First-principles data

Calculations on a neutral vacant copper site in CuRbC₂ [P4₂/mmc] (32-atom cell, from the pure elements) with PBEsol yield a formation energy of 3.4 eV.